DFT results

According to DFT (r2SCAN), the neutral oxygen interstitial in monoclinic La-Co-Sn compound La₃Co₂Sn₇ [P2/m] (pure-element reservoirs, 24-atom supercell) has a defect formation energy of -3.66 eV.

At the DFT (r2SCAN) level, a neutral vacant aluminum site (site 2 of 3) in tetragonal Y-Ni-Al compound Y₂NiAl₈ [P4/mmm] (pure-element reservoirs, 33-atom supercell) shows a defect formation energy of 1.58 eV.

According to DFT (PBEsol), neutral interstitial magnesium in tetragonal Mg-In-Sn compound Mg₁₄InSn [P4/mmm] (pure-element reservoirs, 32-atom supercell) has a defect formation energy of 1.95 eV.

According to PBEsol+D3(BJ), a neutral Zn vacancy (site 4 of 4) in Zn4S3Te [R3m] (32-atom cell, from the pure elements) (remark: doubtful: it includes the strain energy of another functional's geometry) has a defect formation energy of 3.08 eV.